First-principles data

1. rhombohedral Ba2SeTe (space group #166), keeping the Pb2SeTe lattice: r²SCAN (remark: without LO-TO splitting) highest zone-center phonon 156 cm-1
2. orthorhombic Ag4Zn2InGa (space group #65), uniaxially strained by +1.5% along [001]: HSE06 (remark: without LO-TO splitting) highest zone-center phonon 163 cm-1
3. Ag5Sn (space group R32), +3.6% biaxial strain in the (10-10) plane: PBEsol (remark: without LO-TO splitting) highest zone-center phonon 144 cm-1
4. tetragonal LaScCu2 (space group #123): PBEsol (remark: without LO-TO splitting) highest zone-center phonon 205 cm-1
5. Ba2CuO2F2 (space group I4/mmm), +1.8% shear strain between [110] and [001]: HSE06 (remark: without LO-TO splitting) highest zone-center phonon 519 cm-1
6. orthorhombic Ti3W5 (space group #65): EAM (force field) (remark: without LO-TO splitting) highest zone-center phonon 292 cm-1
7. GeS (space group R-3m): rVV10 (remark: without LO-TO splitting) highest zone-center phonon 328 cm-1
8. rhombohedral Sb3Se2 (space group #166): r²SCAN (remark: without LO-TO splitting) highest zone-center phonon 184 cm-1
9. CaBeF4 (space group I41/a), +1.8% shear strain between [110] and [001]: PBEsol (remark: without LO-TO splitting) highest zone-center phonon 769 cm-1
10. TiPtS4 (space group P-3m1): HSE06+D3(BJ) (remark: without LO-TO splitting) highest zone-center phonon 403 cm-1
11. orthorhombic NbWMo4 (space group #35): PBEsol (remark: without LO-TO splitting) highest zone-center phonon 260 cm-1
12. monoclinic InGa3AsSb3 (space group #8), under 6 GPa pressure: PET-MAD-S 1.6 (machine-learned potential) (remark: without LO-TO splitting) highest zone-center phonon 200 cm-1
13. AlB3N4 (space group P-4m2), +1.5% uniaxial strain along [110]: r²SCAN (remark: without LO-TO splitting) highest zone-center phonon 1174 cm-1
14. trigonal platinum ditelluride (space group #164): PBEsol (remark: without LO-TO splitting) highest zone-center phonon 170 cm-1
15. tetragonal Nb4Co4Ga2BiSb (space group #82): r²SCAN (remark: without LO-TO splitting) highest zone-center phonon 292 cm-1
16. trigonal Pb2ZnSe2Te (space group #164), keeping the Pb2CdSe2Te lattice: PET-MAD-S 1.6 (machine-learned potential) (remark: without LO-TO splitting) highest zone-center phonon 148 cm-1